Simulation summary

Formula, Space group, System, Functional, WF [eV]
B1 yttrium monosulfide, -, (100) face, PBE, 2.4
Rh2 Si1, Pnma, (010) face, r2SCAN, 4.8